Simulation summary

rev-vdW-DF2 predicts that Al(N(CH3)2)3 adsorbed on Al/Cu-terminated η2-CuAl(001) (axes b < c < a) (remark: this method missed its lab check on binding energies) has a harmonic free energy of adsorption at 10 Pa and 200 °C of -1.52 eV, a harmonic free energy of adsorption at 10 Pa and 300 °C of -1.22 eV and a harmonic free energy of adsorption at 10 Pa and 400 °C of -0.92 eV. r2SCAN molecular dynamics predicts that the Si knock-on in SiO2 (alpha-quartz lattice, 180-atom simulation box at 0 K, single 35.7 eV recoil event along [0.27 -1 0.73 -0.64] from a site 4-fold coordinated by O, 49° off head-on with a bonded neighbor, O atom 3.3 Å along and 1.2 Å off the launch line) has a PKA kinetic energy at t = 3.59 fs of 30.44 eV, a PKA kinetic energy at t = 5.07 fs of 27.59 eV, a PKA kinetic energy at t = 7.4 fs of 24.89 eV, a PKA kinetic energy at t = 10.76 fs of 21.83 eV, a PKA kinetic energy at t = 16.24 fs of 16.26 eV and a PKA kinetic energy at t = 24.93 fs of 9.68 eV. PBEsol on HSE06 geometries predicts that Pt_Hf in ordered Hf0.5Zr0.5O2 (Pc) (polar orthorhombic phase, Hf and Zr in alternate (001) planes, charge -3, spin 1/2, about C1 symmetry, nucleus: O with 2 Zr at 2.05 to 2.19 Å and 1 Hf at 2.15 Å, 2.64 Å from the atom with the most spin) (remark: this charge is never the stable one) has an isotropic hyperfine interaction with the oxygen-17 nucleus of -32.1 MHz, an anisotropic ¹⁷O hyperfine coupling constant b (A∥ = a + 2b) of -15.2 MHz and a Voronoi spin population of the atom of 0.108 electrons. harmonic transition-state theory on optB88-vdW//rev-vdW-DF2 predicts that the reaction HfCp2(NH)Cl* → Hf(HCl)Cp2N* on Hf/N-terminated HfN(100) (remark: the same calculation in rev-vdW-DF2 missed its lab check on barriers; the barrier may be far too high, as the path may not begin at the reactant's lowest pose; the path's real top is probably higher; probably too high; only an estimate, as no saddle converged; a reactant or product has no intact minimum) has a base-10 logarithm of the forward reaction rate constant in s⁻¹ at 200 °C of -24.1, a base-10 logarithm of the forward reaction rate constant in s⁻¹ at 300 °C of -17.2 and a base-10 logarithm of the forward reaction rate constant in s⁻¹ at 400 °C of -12.3. HSE06 predicts that a nearest-neighbor Al_Ga–Mg_Ga pair in GaN (charge 0, spin 1/2, about C1 symmetry, nucleus: Ga with 4 N at 1.91 to 1.96 Å, 1.91 Å from the atom with the most spin, the lower in isotropic coupling's size of 2 such) (remark: may not be the lowest state of this charge; not fully relaxed; the cell is far too small for this state; the isotropic part lacks core polarization) has a ⁶⁹Ga principal hyperfine coupling constant (smallest in magnitude) of -31.4 MHz, a ⁶⁹Ga A-tensor eigenvalue of intermediate magnitude of -34.4 MHz and a ⁶⁹Ga principal hyperfine coupling constant (largest in magnitude) of -34.9 MHz. B3LYP-D4/C-PCM predicts that the third transition state in the aqueous cleavage of the In-O bond of In(OH)2(H2O)-OGa(OH)2(H2O) (a cluster model of an oxide of In, Ga, Zn or Sn, such as IGZO or ITO) by oxalic acid (3 further explicit waters, etchant at 1 mol/L, a path on which the metal first binds the new group; at this point: In-O breaks) has an interatomic distance r(In-O) for the bond to the departing group of 2.791 angstrom. ωB97M-V//ωB97X-D3(BJ) gives the protolytic cleavage of a ligand from Ga(CH3)3 by (CH3)2NNH2 yielding Ga(CH3N(CH3)NH)(CH3)2 and CH4 in the gas phase (remark: this method missed its lab check on activation energies) an activation enthalpy at 298 K relative to the separated reactants on the singlet surface of 57.2 kJ mol⁻¹. HSE06 gives a nearest-neighbor Si_Al–V_La pair in rhombohedral LaAlO3 (most stable geometry for each charge state) (remark: rough, as the host's stress is far from linear; not checked against measurements) a relaxation volume of the defect with charge -2, electron chemical potential at the VBM of -6.7 Å³, a trace of the relaxation volume tensor for q = -2, E_F at the CBM of -3.8 Å³, a sensitivity of the defect formation energy to biaxial tensile strain in the (001) plane, charge state -2, electron chemical potential at the VBM of 203 meV/% and a strain sensitivity of the charged-state formation energy at the VBM, q = -2, uniaxial tensile stress along [100], signed per unit tensile strain of 45 meV/%.